First-principles data

Formula & System & Method & Remark & Result \\
\hline
hydroxylated m-HfO$_{2}$($\bar{1}$11) with 2.3 terminal and 2.3 bridging OH per nm² & reaction OH* + NH3 → NH2* + H2O (surface group's replacement), 1.31 nm² cell & r2SCAN+rVV10 & - & energy of the slab's highest occupied state with respect to vacuum prior to reaction -7.02 eV; lowest unoccupied eigenvalue of the slab prior to the step (E$_{vac}$ = 0) -2.18 eV; vacuum-aligned highest occupied eigenvalue of the slab in the final state without any gas-phase product -5.67 eV; slab ε$_{LUMO}$ referenced to the vacuum level (after the step, any evolved gas removed) -1.92 eV \\
α-cristobalite SiO2(101) with 4.9 single silanols per nm² & reaction O-SiCl3* + H2O2 → O-SiCl2(OOH)* + HCl (co-reactant's ligand exchange; following O-H* + SiCl4 → O-SiCl3* + HCl; the grafted Si is bonded to one O of the surface), 1.63 nm² cell & r2SCAN+rVV10 & - & vacuum-aligned highest occupied eigenvalue of the slab in the final state without any gas-phase product -8.01 eV; slab ε$_{LUMO}$ referenced to the vacuum level (after the step, any evolved gas removed) -2.29 eV; change in outward dipole moment per cell from the pre-reaction to the post-reaction surface (any gaseous product removed) 0.10 e Å \\
2×1-reconstructed silicon (001) surface passivated with hydrogen & reaction GaCH3(g) + H* → GaH(CH3)* (insertion in a surface bond) at a surface Ge atom next to Ge, 2.36 nm² cell & r2SCAN+rVV10 & its k-points omit Γ, so the gap may be too wide & energy of the slab's highest occupied state with respect to vacuum prior to reaction -5.38 eV; lowest unoccupied eigenvalue of the slab prior to the step (E$_{vac}$ = 0) -3.39 eV \\
(2×1)-reconstructed Ge(100) surface with one OH/H pair on every dimer and all OH on the same side of the row & etch step (*Ge)2(*GeH)Ge(OH) + HF(g) → (*Ge)2GeF(OH) + *GeH2 (HF breaking the Ge-Ge dimer bond), at the Ge that starts bonded to O at 1.80, Ge at 2.44, Ge at 2.45 and Ge at 2.51 Å, whose 2.51 Å bond breaks, 1.28 nm² cell & r2SCAN+rVV10 & its k-points omit Γ, so the gap may be too wide & energy of the highest occupied state of the initial slab, referenced to vacuum -5.08 eV; vacuum-referenced lowest unoccupied eigenvalue of the slab prior to the step -3.68 eV \\
amorphous Si3N4 with 4.3 F and 4.3 NH per nm² & etch step F2(g) → F (on a further H) + F (on a further N), with the surface's N-H parted, which frees HF (the first reaction of F2 near the Si-N back bond of (*N)3SiF), near the site: one N that starts bonded to Si at 1.74, Si at 1.77 and Si at 1.79 Å, 1.16 nm² cell & r2SCAN+rVV10 & one patch of a glass that a learned potential made; one site of one small amorphous model; the surface is metastable, as it has a lower form & energy of the highest occupied state of the initial slab, referenced to vacuum -6.24 eV; vacuum-referenced lowest unoccupied eigenvalue of the slab prior to the step -2.20 eV \\
monoclinic ZrO$_{2}$($\bar{1}$11) hydroxylated to 4.5 bridging OH/nm² & reaction O-Zr(OtBu)3* + H2O → O-Zr(OH)(OtBu)2* + tBuOH (co-reactant's ligand exchange; following O-H* + Zr(OtBu)4 → O-Zr(OtBu)3* + tBuOH; the grafted Zr is bonded to two O of the surface), 1.33 nm² cell & r2SCAN+rVV10 & - & vacuum-aligned highest occupied eigenvalue of the slab in the final state without any gas-phase product -6.01 eV; slab ε$_{LUMO}$ referenced to the vacuum level (after the step, any evolved gas removed) -1.61 eV; change in outward dipole moment per cell from the pre-reaction to the post-reaction surface (any gaseous product removed) -0.01 e Å \\
hydroxylated α-Al2O3(0001), with 15.3 bridging OH per nm² & reaction O-H* + Ta(NtBu)(NMe2)3 → O-Ta(NtBu)(NMe2)2* + HNMe2 (first ligand exchange), 1.37 nm² cell & r2SCAN+rVV10 & - & energy of the slab's highest occupied state with respect to vacuum prior to reaction -5.57 eV; lowest unoccupied eigenvalue of the slab prior to the step (E$_{vac}$ = 0) -0.60 eV; change in the slab's outward dipole per supercell on going from the initial surface to the saddle point -0.15 e Å \\
non-crystalline Si$_{2}$N$_{2}$O with functional groups at areal densities of 1.7 nm⁻² (NH$_{2}$), 3.4 nm⁻² (OH) and 3.4 nm⁻² (NH) & etch step (*O)Si(OH)3 + H2O(g) → *OH + Si(OH)4(g) (H2O breaking the last Si-O back bond, with a neighbouring group of the surface as the proton's relay; once the site has reacted with 2 H2O), at the Si that starts bonded to O at 1.62, O at 1.62, O at 1.63 and O at 1.63 Å, whose 1.62 Å bond breaks, 1.18 nm² cell & r2SCAN+rVV10 & its edge-sharing tetrahedra may be unusually reactive; one patch of a glass that a learned potential made; one site of one small amorphous model; the surface is metastable, as it has a lower form & vacuum-aligned highest occupied level of the product slab, free of gaseous products -5.89 eV; position of the slab's lowest empty electronic level after the step and loss of any gaseous product (vacuum level set to zero) -1.46 eV; change in outward dipole moment per cell after the reaction step and removal of any gaseous product, relative to the surface before the step -0.03 e Å \\